Computed values

Compound, Theory, "Shortest C-Rh distance (adsorbate C, surface Rh) [Å]", "Shortest O-Rh distance (adsorbate O, surface Rh) [Å]", "Shortest Si-Rh distance (adsorbate Si, surface Rh) [Å]", Longest carbon-carbon bond length in the adsorbate [Å], Longest C-O bond length in the adsorbate [Å], Intramolecular O–Si bond length of the adsorbed species [Å]
SiOC(CH3)(CHC(CH3)(O))(ads) on Rh(100), rev-vdW-DF2, 2.20, 2.08, 2.34, 1.52, 1.40, 1.69